Compound, Symmetry, Method, Remark, Result
monoclinic Tl₂Hg₃Te₄, C2/c, DD-RSH-CAM with spin-orbit coupling, -, "theoretical bandgap difference (lowest direct − fundamental, DD-RSH-CAM) 0.00 eV"
ScTaO3S, Pmmm, r2SCAN+rVV10, -, atomic volume 13.9 Å^3/atom
monoclinic Na₂Ti₃F₈, C2/m, r2SCAN+U, -, bulk modulus K 40 GPa
NaNi3O6, Cm, r2SCAN+U+rVV10, the magnetic order is undecided, "largest atomic magnetic moment 0.91 μ_B; μ_0M_s 0.10 T; lowest energy among non-FM spin configurations, referenced to FM 0.0 meV per magnetic atom"
CaMgGe2, P21/c, r2SCAN, -, atomic volume 22.2 Å^3/atom
GaAlO3, R3c, AFQMC on the volume (with the RPA's size correction), -, AFQMC equilibrium volume 9.10 Å^3/atom; volume correction ΔV/V from AFQMC 0.7 %; AFQMC bulk modulus 242 GPa
monoclinic CsSr₄YAs₄, P2₁/c, r2SCAN, -, atomic volume 33.3 Å^3/atom
rhombohedral Li₄Mn(O₂)₃, R3c, PBE0, -, formation energy from the elements -1.26 eV atom⁻¹